First-principles data

Task: estimate the r²SCAN+rVV10 result for LiGaS2 in P3m1.
Answer: depth of the self-trapped hole's level 1.20 eV and hole self-trapping energy 0.25 eV

Task: estimate the r2SCAN meta-GGA result for Na2BeSiSe4 in Pc.
Answer: depth of the self-trapped hole's level 1.01 eV and hole self-trapping energy 0.21 eV